Simulation summary

Within r²SCAN, Ir-site P at the [1-10] symmetric tilt Σ3 (111) grain boundary in CsCl-type IrAl (substituting on the most open Ir site, one solute atom per 0.62 nm²) (remark: not checked against measurements) is found to have a segregation energy relative to a substitutional site in bulk IrAl (negative = favorable segregation) of -2.02 eV.